[DD-PBE0 on HSE06 geometries] m-hafnium(IV) oxide, Al replacing Hf next to an interstitial Cu atom, charge +1, spin 1/2, about C1 symmetry, nucleus: Cu with 5 O at 1.90 to 2.30 Å, 1 Al at 2.49 Å and 1 Hf at 2.69 Å, part of the defect and with the most spin (remark: not checked against measurements): e²Qq/h for ⁶³Cu = 49.6 MHz